First-principles data

Q: What does GGA-PBE give for BaTiSe2H2 (Pmm2)?
A: The lattice constant a is 3.700 Å, the lattice constant b is 3.881 Å, the lattice constant c is 7.183 Å, the density is 5.557 g/cm³ and the mean distance to the nearest neighbour is 2.254 Å.

Task: estimate the GGA-PBE result for tetragonal Fe2PtPd (#123) (AFM stacking of FM (100) layers).
Answer: density of states within about 0.4 eV of the Fermi level 1.026 states/eV per atom, largest spin moment on one atom 2.955 μB and energy relative to the ferromagnetic start 64.43 meV per Fe atom

Task: estimate the GGA-PBEsol result for orthorhombic NaInS2 (#33).
Answer: mean electron mass 0.28 electron masses

Q: What does r²SCAN+rVV10 give for orthorhombic VCoSi (#62) (+2.25% shear, axes [001] and [010])?
A: The density of states within about 0.4 eV of the Fermi level is 0.619 states/eV per atom.